Simulation summary

Compound & System & Theory & Remark & d(Cl_ads–O_surf), shortest [Å] & Δz of the precursor's Mo from the undisturbed layer's top heavy atom, positive above it [Å] & Total Bader charge of the adsorbed molecule [e] \\
\hline
amorphous HfO2 with 6.7 OH per nm² & MoCl5 adsorbed on a full inhibitor layer of (dimethylamino)trimethylsilane (bound by SiMe3(NMe2) + H* → SiC3H9* + C2H7N; 2.5 per nm²), 1.19 nm² cell & r2SCAN+rVV10 & one patch of a glass that a learned potential made & 2.90 & -0.4 & -0.06 \\